First-principles data

According to DFT-r2SCAN, Na₃Mg₄Zn₆ intermetallic (P6/mmm, No. 191) has a V/N of 19 Å3/atom.
At the DFT-r2SCAN level, Li₃Hf₄As₅ (lithium hafnium arsenide) (R3̄m, No. 166) (non-spin-polarized) shows a V/N of 18 Å3/atom.
According to DFT-r2SCAN, LiRhIrSb (lithium rhodium iridium antimonide) (P4/nmm, No. 129) (non-spin-polarized) has a V/N of 15 Å3/atom.
At the DFT-r2SCAN level, SmCd₃ intermetallic (P6₃/mmc, No. 194) shows a V/N of 24 Å3/atom.